First-principles data

Calculations on a shorted Hf$_{0.5}$Zr$_{0.5}$O$_2$-based FeCAP (Pca21 phase, (111) orientation) with Pt(111) electrodes (6 cation planes thick, ordered alloy, fcc Pt strained to fit the film, abrupt single-domain model, polarization counted from cubic fluorite, with 1 O added for each outermost cation at its top interface, polarized away from the top interface, at the interface that the polarization points toward) with r2SCAN+rVV10 (remark: not checked against measurements; an electrode reconstructed) yield an areal density of contacts from the film's O to the electrode's Pt of 6.6 per nm², a shortest length of contacts from the film's O to the electrode's Pt of 2.06 Å, a mean length of contacts from the film's O to the electrode's Pt of 2.11 Å, an areal density of contacts from the film's Hf to the electrode's Pt of 13.3 per nm², a shortest length of contacts from the film's Hf to the electrode's Pt of 2.85 Å and a mean length of contacts from the film's Hf to the electrode's Pt of 3.27 Å.